Calculated properties

[r2SCAN] IrB (space group #194): unit cell dimension a = 3.486 Å, unit cell dimension c = 3.984 Å
[PBEsol+DMFT] (001) Co2Ir surface (space group #12), 5.8 Å slab: largest persistent d-electron local moment in the paramagnet = 0.905 Bohr magnetons, largest instantaneous d-shell moment m_inst = 1.683 Bohr magnetons, quasiparticle mass enhancement = 2.238
[GW (G0W0 from HSE06)] ZrMgLi2Se2S2 (space group #10): calculated Eg = 1.85 eV
[PBEsol] InGa5BAs7 (space group R3m), Cd substituting for In, 1 in 4 (remark: doubtful): cell spin magnetic moment = 0.577 Bohr magnetons, maximum atom-resolved spin moment = 0.065 Bohr magnetons
[HSE12] Al2B6N5P3 (space group P3m1), Se substituting for P (site 1 of 3), 16.7% Se (remark: doubtful: the moment doesn't fit the electron count, so bands are partly filled on this k-mesh): calculated HOMO-LUMO energy gap ΔEHL = 0.000 eV, cell spin magnetic moment = 1.16 Bohr magnetons, maximum atom-resolved spin moment = 0.373 Bohr magnetons
[PBEsol] MgZr3Co2 (space group P4/mmm), (101) surface, 5.9 Å film: ⟨dNN⟩ = 2.540 Å, film thickness (nucleus to nucleus) = 4.615 Å, minimum distance between any two atoms = 2.362 Å
[r2SCAN] (100) PdPtZr6 surface (space group #139), 9.3 Å slab: surface formation energy = 1.66 J m-2
[SOGGA] GaPd9Ta2 (space group #123), neutral Pd vacancy (site 4 of 4), 24 atoms per supercell, pure elements as reference (remark: doubtful: it includes the strain energy of another functional's geometry): E_form = 2.39 eV
[r2SCAN] CaLa13Zr2 (space group Amm2), middle pair: closest separation of the Ca atom pair = 6.331 Å
[r2SCAN+rVV10] K3TaNb2O9 (space group Pm), neutral O vacancy (site 7 of 9), 30-atom cell (remark: doubtful: the moment doesn't fit the electron count, so bands are partly filled on this k-mesh): cell spin magnetic moment = 1.375 Bohr magnetons, maximum atom-resolved spin moment = 0.226 Bohr magnetons
[PBEsol] RbCsH2Cl4 (space group #97): modulus of rigidity (Hill average) = 5.88 GPa, Young's modulus E in the Hill approximation = 15.41 GPa, c11 = 21.04 GPa, c12 = 12.92 GPa, c13 = 8.85 GPa, c33 = 19.21 GPa
[r2SCAN] Bi2ScSbSe6, As replacing Se (site 2 of 6) in a sheet, sublattice concentration 1/24 (remark: doubtful): WF = 5.97 eV